First-principles data

Calculations on Br2 O5 Sc2 Sr3 (space group I4/mmm) with r²SCAN+rVV10 yield an electron effective mass for density of states calculations of 1.5 mₑ, an effective density of states at the conduction band edge at room temperature of 4.6e+19 cm⁻³, a gap to the next-higher conduction band of 0.12 eV, a mh* of 1.9 mₑ, a DOS effective mass m*_DOS (holes) of 3.5 mₑ and a valence-band effective DOS at room temperature of 1.6e+20 cm⁻³.
Calculations on the Ca-Cu-Ga compound Ca3Cu8Ga (space group R3m) with r²SCAN yield a DOS at the Fermi level of 0.43 per eV per atom.
Calculations on MgTi2S4 (space group C2) with r²SCAN yield a net spin moment of 0.00 Bohr magnetons per atom.
With r²SCAN+U+rVV10, we obtain for Rb2NiBr6 (rubidium nickel bromide) (space group Fm-3m) a Ni 3d contribution to N(EF) in states per eV per Ni atom of 0.18 and a Br 4p contribution to N(EF) in states per eV per Br atom of 0.73.
With r²SCAN, we obtain for NiRh3Zn2 (space group Cmmm) a mean atomic volume of 13.1 Å³/atom.
With r²SCAN+U, we obtain for F6 Ni1 Si1 (space group R-3) a me* (∥ ab) of 13 mₑ and an electron effective mass me* along the c direction of 7.5 mₑ.
Calculations on Ba2IrSi (barium iridium silicide) (space group R3m) with r²SCAN+rVV10 yield a Vzz(Si) of 3.57 ×10²¹ V/m² and a Si quadrupolar asymmetry parameter ηQ of 0.00.
Calculations on Cs2K4Be2O5 (cesium potassium beryllium oxide) (space group C2/m) with r²SCAN yield a ΔEf of -1.82 eV per atom.